With r2SCAN meta-GGA, we obtain for Ag_{Ni} (site 4 of 5) in PtNi7Ge8 (Cm) (on 1 of 14 sublattice sites) a density of states within about 0.4 eV of the Fermi level of 0.327 states/eV per atom.
Calculations on rock-salt gallium telluride (Fm-3m) with r2SCAN meta-GGA (remark: doubtful) yield a density of states within about 0.4 eV of the Fermi level of 0.459 states/eV per atom.
With GGA-PBEsol, we obtain for the (11-20) surface of MgHgZn2S4 (R3m) (5.9 Å film) an ionization potential of 6.0 eV.
With r2SCAN meta-GGA, we obtain for V_{Tl}^0 (site 2 of 2) in ScTl2InBr6 (R3) (supercell of 30 atoms) a mean outward shift of the defect site's first shell of neighbours of -0.004 Å and a largest shift of a host atom of 0.528 Å.
Calculations on VFe2Pd2Pt4 (Cm) with MACE-MPA-0 (machine-learned potential) yield a shear modulus (Hill average) of 83.20 GPa, a Young's modulus (Hill average) of 220.4 GPa, a highest zone-centre vibration of the computed cell of 253.3 cm⁻¹, an energy of mixing from VFe2Pd6 and VFe2Pt6 in the Fmmm structure of -11.05 meV/atom, a Poisson's ratio (Hill average) of 0.324 and a longitudinal speed of sound in a polycrystal of 4.669 km/s.
With r2SCAN meta-GGA, we obtain for Br substituting for Te in Y5Te (P4/mmm) (1 in 4) a density of states within about 0.4 eV of the Fermi level of 1.282 states/eV per atom.
With HSE12s, we obtain for MgCd7O8 (P3m1) a computed widest gap near the Fermi level of 1.743 eV and a computed gap between filled and empty levels of 1.743 eV.
Calculations on Cu2ZnPbTe4 (Fmm2) with GGA-PBEsol yield a volume of 29 Å³ per atom.